First-principles data

- ordered Ta0.25Nb0.75N (space group Imm2): DFT (PBEsol) cell parameter a 2.955 Å, b-axis length 11.04 Å, c-axis lattice parameter 5.120 Å, density 10.26 g cm⁻³, avg. NN distance rNN 2.186 Å, minimum distance between any two atoms 2.178 Å
- ordered Mg0.25Zn0.75S0.25Se0.75 (space group Pm): DFT-LDA cell parameter a 7.915 Å, b-axis length 3.947 Å, c-axis lattice parameter 11.15 Å
- FeCo6Pt7 (space group P4/mmm), Pb substituting for Pt (site 3 of 4), 7.14% Pb: DFT (PBE) cell parameter a 2.714 Å, c-axis lattice parameter 26.36 Å, average nearest-neighbor distance at the 12-coordinate dopant site 2.783 Å, volume change per atom 1.850 %
- Hf2CN (space group C2/m): DFT (PBE) cell parameter a 10.78 Å, b-axis length 3.252 Å, c-axis lattice parameter 9.227 Å, density 13.06 g cm⁻³, avg. NN distance rNN 2.266 Å, conventional unit cell angle β 115.4 deg
- HfZrO4 (space group I-4m2): DFT (PBEsol) cell parameter a 3.993 Å, c-axis lattice parameter 10.58 Å, density 6.571 g cm⁻³, avg. NN distance rNN 2.061 Å, minimum distance between any two atoms 2.057 Å
- ZrSn3S8 (space group R-3m), chlorine-for-sulfur substitution (next to 3 Sn), substituted fraction x = 1/32: DFT (PBE) cell parameter a 7.503 Å, c-axis lattice parameter 18.23 Å, average nearest-neighbor distance at the 3-coordinate dopant site 2.800 Å, volume change per atom 0.760 %
- CuGaSSe (space group Cc), cadmium-for-copper substitution, +0.75% equibiaxial strain parallel to (001), a {001} plane of the underlying tetragonal lattice, Cd doping level 25%: DFT (PBE) cell parameter a 7.865 Å, b-axis length 7.868 Å, c-axis lattice parameter 6.919 Å, average nearest-neighbor distance at the 4-coordinate dopant site 2.598 Å, volume change per atom 5.363 %
- ZrTi2C3 (space group P-3m1), P substituting for C (next to 3 Ti and 3 Zr), 1 in 12: r2SCAN meta-GGA cell parameter a 3.202 Å, c-axis lattice parameter 7.803 Å, average nearest-neighbor distance at the 6-coordinate dopant site 2.394 Å, volume change per atom 3.811 %
- beta-W-type Nb3In: DFT (PBEsol) cell parameter a 5.257 Å [expt.: a = 5.3 Å (A15)]
- ZrMoSi (space group Fmmm): DFT (PBE) cell parameter a 5.175 Å, b-axis length 8.440 Å, c-axis lattice parameter 9.083 Å
- MoPt2-type WPt2, tantalum-for-tungsten substitution, substituted fraction x = 1/9: DFT (PBEsol) cell parameter a 2.768 Å, b-axis length 3.934 Å, c-axis lattice parameter 8.287 Å, average nearest-neighbor distance at the 12-coordinate dopant site 2.778 Å, volume change per atom 0.484 %
- Ta3CN2 (space group Cm), bismuth-for-tantalum substitution (6-fold site), substituted fraction x = 1/18: DFT (PBE) cell parameter a 5.258 Å, b-axis length 9.317 Å, c-axis lattice parameter 2.975 Å, average nearest-neighbor distance at the 6-coordinate dopant site 2.410 Å, volume change per atom 3.249 %